Task: estimate the LDA on r2SCAN geometries result for glide on (0001) with slip vector 1/3[2-1-10] in Sc (scandium) (space group P63/mmc, hexagonal) (remark: not checked against measurements).
Answer: γ_us (normal relaxation only) 438 mJ/m²

Task: estimate the LDA on r2SCAN geometries result for glide on (10-10) with slip vector 1/3[-12-10] in Hf (hafnium) (space group P63/mmc, hexagonal) (remark: not checked against measurements).
Answer: γ_us (normal relaxation only) 324 mJ/m²

Task: estimate the PBEsol on r2SCAN geometries result for glide on (111) with slip vector 1/2[1-10] in AlSb (aluminum antimonide) (space group F-43m, cubic) (slip between the closely spaced atomic planes (glide set)) (remark: not checked against measurements).
Answer: unstable SFE with both in-plane and out-of-plane relaxation 1097 mJ/m²

Q: What does PBEsol on r2SCAN geometries give for slip along [001] on the (110) plane of TiO2 (titanium dioxide) (space group P42/mnm, tetragonal) (d = 0.71 Å between the atomic planes on either side of the cut) (remark: not checked against measurements)?
A: The γ_us (normal relaxation only) is 1241 mJ/m².